With r2SCAN+rVV10, we obtain for an inhibitor layer of aniline (bound by aniline → C6H6N* + ½ H2) on bare (110) face of molybdenum (1.54 nm² periodic slab, molecular surface concentration 0.7 nm⁻²) a mean length of the N-Mo bonds to the surface of 2.23 Å, a mean length of the C-Mo bonds to the surface of 2.41 Å, a mean Bader charge of a molecule's largest adsorbed fragment of -1.42 e and a change in the cell's dipole moment from the uninhibited surface (positive if its positive end points outward) of 0.50 e Å.